Simulation summary

Q: What does RPBE//rev-vdW-DF2 give for splitting of CHCN* into co-products CH* and CN* on the (110) face of molybdenum (remark: not checked against measurements)?
A: The reaction energy for separately adsorbed reactants and products is -0.98 eV.

Task: estimate the r2SCAN+rVV10//rev-vdW-DF2 result for the reaction RhF* → Rh* + F* on Rh(111) (remark: this method puts whole depositions too far uphill; the slab's lower magnetic state isn't used).
Answer: reaction energy for separately adsorbed reactants and products 0.53 eV

Q: What does HSE06-D3(BJ)//r2SCAN+rVV10 give for the reaction MoO2Cl2 → MoO2Cl* + Cl* at a full inhibitor layer of acetic acid (bound by AcOH + OH* → C2H3O2* + H2O; 5.7 per nm²) on wurtzite-type CoO(0001) surface with a bridging OH coverage of 5.7 nm⁻² (model of the native oxide of Co) (cell footprint 1.40 nm²) (remark: not checked against measurements; other bonds change too)?
A: The reaction energy before product desorption, relative to the separated reactants is 0.43 eV.

Task: estimate the rev-vdW-DF2 result for the reaction Zn(C2H5)* → Zn* + C2H5* on Ru(0001) (remark: this method puts whole depositions too far uphill).
Answer: reaction energy for separately adsorbed reactants and products -0.43 eV

Q: What does r2SCAN+rVV10//rev-vdW-DF2 give for CH₃CH₂CH₂* dissociation to CH₃CH₂CH* and H* on the Mo/N termination of β-Mo₂N(001) (remark: not checked against measurements)?
A: The reaction energy for separately adsorbed reactants and products is -0.09 eV.

Task: estimate the optB88-vdW//r2SCAN+rVV10 result for the reaction N-[C2H6ClSi]* + HfCl4 → N-HfCl3* + [C2H6ClSi]Cl at a full inhibitor layer of dichlorodimethylsilane (bound by SiMe2Cl2 + H* → SiC2H6Cl* + HCl; 2.6 per nm²) on amorphous Si₃N₄ surface with 4.3 NH₂ nm⁻² and 4.3 NH nm⁻² (cell footprint 1.16 nm²) (remark: not checked against measurements; its edge-sharing tetrahedra may be unusually reactive; one patch of a glass that a learned potential made; the slab has a lower form).
Answer: reaction energy before product desorption, relative to the separated reactants 0.39 eV and reaction energy from the separated reactants to the separated products 0.74 eV

Task: estimate the r2SCAN+rVV10//rev-vdW-DF2 result for Al(CH₃)₂Cl(ads) → Al(CH₃)Cl(ads) + CH₃(ads) on mixed-terminated (Al/Ir) IrAl(110) (remark: this method puts whole depositions too far uphill).
Answer: reaction energy for separately adsorbed reactants and products -0.16 eV

Q: What does PBE0-D3(BJ) on r2SCAN+rVV10 geometries give for the reaction Si-CH3 + H2O → Si-OH + CH4 of one molecule with one Si-CH3 bond in porous OSG low-k dielectric (SiCOH) with Si:CH3 = 3:2 (represented by Si₂₇C₁₈O₄₅H₅₄) (one bond selected for low ETS, r = 1.84 Å, θ(Si–C–X) = 110°/111°/111°, nearest neighbors of attacked Si: 3 O and 1 C, of leaving C: 3 H and 1 Si) (remark: the same calculation in r2SCAN+rVV10 missed its lab check on reaction energies; the glass is a bond-switching model; includes a lasting rearrangement of the glass)?
A: The reaction energy (relative to the gas-phase molecule and pristine glass, by-product in the gas phase, negative if exothermic) is -1.04 eV.